DFT results

crystal & system & theory & remark & result \\
\hline
amorphous In-Ga-Zn oxide (In:Ga:Zn = 1:1:4) & Zn atom (bonded to 4 O; 3.70 Å from the defect) at an O vacancy (charge 0; the missing O was bonded to 4 Zn; nearest metals Zn at 1.5 Å, Zn at 1.8 Å, Zn at 1.9 Å, Zn at 3.2 Å and Zn at 3.3 Å) & r²SCAN & not checked against measurements; a learned potential made the glass; with the core hole its sign may differ & initial-state zinc 1s core-electron binding energy minus its mean value in the film without defects -0.38 eV; Zn 1s binding energy shift in the initial-state approximation, relative to the same atom without the defect -0.18 eV \\
reaction HCl* → Cl* + H* on Al-terminated θ-CuAl2(001) precovered with 9.6 Cl per nm² & in-plane cell area 1.46 nm² & harmonic transition-state theory on r²SCAN+rVV10//rev-vdW-DF2 & the same calculation in rev-vdW-DF2 missed its lab check on clean surfaces' barriers; the layer has a lower arrangement that the search missed; the surface itself rearranges; may include a further rebuilding of the surface; any barrier to entering the layer is left out & log10(reaction probability per collision from the gas) at 300 °C, site blocking by the layer ignored -3.5 \\
dissociative attachment process e + CClI → Cl + CI⁻ in the gas phase & - & PBE0-D3(BJ)//ωB97X-D3(BJ) & not checked against measurements & thermochemical onset at 0 K 1.64 eV \\
the gas-phase dissociative electron attachment e⁻ + SnF3Br → SnF2Br + F⁻ & - & B2GP-PLYP-D3(BJ)//ωB97X-D3(BJ) & not checked against measurements & thermochemical onset at 0 K 1.15 eV \\
brookite TiO2 with 2 Ca for Ti and 2 O vacancies in 8 formula units & lowest arrangement found, stress-free & GGA-PBEsol & the same calculation in r2SCAN+rVV10 missed its lab check; the rutile cell is probably only metastable; the rutile cell is partly reconstructed; the brookite cell is probably only metastable; the brookite cell is partly reconstructed; these methods wrongly put other TiO2 phases below rutile; the brookite cell's phonons weren't tested & total energy referenced to the rutile polymorph -121.6 meV per formula unit \\
bare Ir(111) slab & Cl atom (bonded to Zr, and to Ir of the surface; one of 3 alike) of intact adsorbed ZrCl4, θ = 0.98 nm⁻² & PBEsol ΔSCF on r²SCAN+rVV10 geometries & not checked against measurements & ΔE$_B$(Cl 2p3/2) relative to Zr-bonded Cl in ZrCl$_4$ gas with the surface's pre-adsorption work function added -2.02 eV \\
baddeleyite (zirconium dioxide) & H-C pair (H$_{i}$–C$_{O}$), charge 0, spin 1/2, on the O site with 3 Zr at a mean 2.09 Å, about C1 symmetry, nucleus: O with 4 Zr at 2.14 to 2.27 Å, 2.63 Å from the atom with the most spin & DD-PBE0 on HSE06 geometries & this charge is never the stable one & a$_{iso}$(¹⁷O) -7.91 MHz; ¹⁷O dipolar hyperfine coupling T (A∥ = a$_{iso}$ + 2T) -4.25 MHz; eQV_zz/h at the ¹⁷O nucleus -0.72 MHz; net spin within the atom's Voronoi cell 0.025 electrons \\
the gas-phase dissociative ionization e⁻ + ZnPh2 → ZnPh⁺ + Ph + 2 e⁻ & - & r²SCAN-D4//ωB97X-D3(BJ) & not checked against measurements & thermochemical onset at 0 K 10.48 eV \\